- Co$_{2}$Fe$_{2}$Mn (Fmm2): AM05 DOS near E$_{F}$ (about ±0.2 eV) 1.359 states/eV per atom, degree of spin polarisation around E$_{F}$ -7.95 %, maximum site-projected spin moment 2.522 Bohr magnetons